{"compound": "trimethylsilylated α-cristobalite SiO2(101) (2.4 OSiMe3/nm², 2.4 OH/nm²)", "system": "band of the antisymmetric C-H stretch of CH3 bonded to Si (6 modes per cell) at the reacting site before the step O-H* + HfCl4 → O-HfCl3* + HCl, 1.6 nm² surface cell", "method": "r2SCAN+rVV10", "remark": "one of several forms of this termination", "average bond length for the stretching mode [Å]": 1.093, "Cartesian interatomic force constant along the bond [eV/Å²]": 30.2}
{"compound": "hexagonal Ta2AlC", "space_group": "P63/mmc", "system": "silver substitutional on tantalum", "method": "optB86b-vdW on r2SCAN geometries", "remark": "not checked against measurements", "Ag impurity formation energy, referenced to bulk Ag and bulk Ta [eV]": 3.07}
{"compound": "isolated slab with 6 metal-atom layers built from bulk ferroelectric Pca21 Hf0.5Zr0.5O2 in the (111) orientation", "system": "polar axis c, Hf and Zr in alternate planes, with 1 × (OH⁻ added on the positive face and H⁺ added on the negative face), doped with 1 Ge for Hf per 45 Å² cell, dopants in the middle layers", "method": "r2SCAN on r2SCAN+rVV10 geometries", "remark": "not checked against measurements", "Ge dopant formation energy with rutile GeO2 as source and monoclinic HfO2 as sink [eV per Ge]": 1.116}
{"compound": "monoclinic HfO2", "space_group": "P21/c", "system": "S on O's site next to Zr on Hf's site, charge +1, spin 1/2, on the O site with 3 Hf at a mean 2.08 Å, about C1 symmetry, nucleus: Hf with 6 O at 2.06 to 2.18 Å and 1 S at 2.44 Å, 2.44 Å from the atom with the most spin", "method": "DD-PBE0 on HSE06 geometries", "remark": "this charge is never the stable one; the isotropic part lacks core polarization", "Hf-177 isotropic HFCC [MHz]": -13.4, "¹⁷⁷Hf dipolar HFC A_dip (A∥ = A_iso + 2A_dip) [MHz]": -0.70}
{"compound": "a 5-atom Ta cluster on bare ZrN(100)", "system": "lowest form found, unreacted with the surface", "method": "PBEsol", "remark": "the same calculation in r2SCAN+rVV10 missed its lab check; the program warned about an electronic state", "dissociation energy for loss of one atom as an isolated adatom [eV]": 1.74}
{"compound": "amorphous In-Ga-Zn oxide (In:Ga:Zn = 4:1:1)", "system": "In atom (with a share of the trapped electrons; neighbours O at 2.05, 2.19, 2.28 and 2.47 Å; nearest metal In at 2.89 Å; 5.79 Å from the defect) at interstitial H (charge -1; as a hydroxyl; nearest metals In at 2.6 Å, In at 2.7 Å, In at 2.8 Å, Zn at 3.2 Å and In at 3.2 Å)", "method": "HSE06 ΔSCF on r2SCAN geometries", "remark": "not checked against measurements; a learned potential made the glass; it may ionize in a larger cell; metals trap two of the electrons, and in HSE06 such forms are almost never as stable as charge +1; without the cell's charged background, about 0.2 eV higher per unit of positive charge", "XPS chemical shift ΔE_b of the In 3d level relative to its mean in the defect-free film [eV]": -0.77}
{"compound": "aqueous cleavage of the Si-Si bond of SiH2-SiH2 in the ring SiH2(SiH2)5 (a cluster model of amorphous silicon) by HF", "system": "3 extra explicit H2O, [etchant] = 1 M, associative pathway", "method": "r2SCAN-D4/SMD//B3LYP-D4", "remark": "this method missed its lab check", "ΔG‡ at 25 °C (maximum rise in G from the reactants or any prior minimum) [kJ mol⁻¹]": 100.5, "log₁₀(k_TST/s⁻¹) per bond (25 °C, [etchant] = 1 M)": -4.8}
{"compound": "grain-boundary diffusion of Cl along the Σ11 (113)[1-10] symmetric tilt boundary of fcc Ir", "method": "RPBE", "remark": "the same calculation in r2SCAN missed its lab check", "sum of migration energy along [1-10] and any defect formation energy [eV]": 2.25, "sum of migration energy along [33-2] and any defect formation energy [eV]": 3.03, "activation energy difference relative to bulk diffusion, along the easiest direction [eV]": -0.73, "Q_gb − Q_v + E_seg (minimum over directions, E_seg < 0 for segregation) [eV]": -1.74}
{"compound": "3C-carborundum", "space_group": "F-43m", "system": "manganese substitutional on silicon, 1×10^20 uncharged defects per cm³, each with 3 unpaired electrons", "method": "HSE06 (partly with r2SCAN force constants) + T-matrix and Boltzmann transport", "remark": "the same calculation in r2SCAN missed its lab check; leaves out scattering by the defect's spin or reorientation; rough, as its electronic state depends on the k-points; rough, as a distortion around the defect is nearly unstable", "lattice thermal conductivity (LTC) at T = 200 K [W/m·K]": 82.2, "lattice thermal conductivity (LTC) at T = 400 K [W/m·K]": 79.3, "lattice thermal conductivity (LTC) at T = 600 K [W/m·K]": 66.3}
{"compound": "(001) face of bare monoclinic ZrO2", "system": "ordered monolayer of the carboxylic acid C19H38O2 (R-COOH → RCOO* + H*, R = octadecyl, H* on a surface anion)", "method": "rev-vdW-DF2", "remark": "this kind of calculation missed its lab check; at one density or more, includes a rearrangement of the surface", "most favorable packing density by energy per molecule (2.48 or 3.73) [molecules/nm²]": 2.48}
{"compound": "short-circuited Rh/o-Hf0.5Zr0.5O2/Rh heterostructure (polar Pca2_1 phase, all layers (111)-oriented)", "system": "6 cation planes thick, ordered alloy, fcc Rh strained to fit the film, abrupt single-domain model, polarization counted from cubic fluorite, with 1/2 H added for each outermost cation at its top interface, polarized toward the top interface", "method": "HSE06 band edges on the r2SCAN+rVV10 line-up", "remark": "this method missed its lab check", "conduction-band offset from the electrode Fermi level (P away from the interface) [eV]": 2.49, "electron injection barrier at the electrode to which the polarization points [eV]": 2.59, "hole barrier height for polarization directed away from the interface [eV]": 3.26, "depth of the valence-band maximum below the electrode Fermi level (P toward the interface) [eV]": 3.16}
{"compound": "β-gallia", "space_group": "C2/m", "system": "indium-oxygen pair (In_Ga–O_i), charge -1, spin 1/2, on the Ga site with 6 O at a mean 2.00 Å, about C1 symmetry, nucleus: Ga with 6 O at 1.92 to 2.13 Å, 2.68 Å from the atom with the most spin", "method": "HSE06", "remark": "this charge is never the stable one", "e²qQ/h for ⁶⁹Ga [MHz]": 18.6, "asymmetry of the EFG tensor": 0.55, "∫(ρ↑ − ρ↓) dV over the atom's Voronoi cell [electrons]": -0.004, "spin-up minus spin-down s occupation in the atom's PAW sphere [electrons]": -0.001, "PAW-sphere p spin population of the atom [electrons]": -0.002, "d-projected spin magnetization within the atom's PAW sphere [electrons]": -0.001}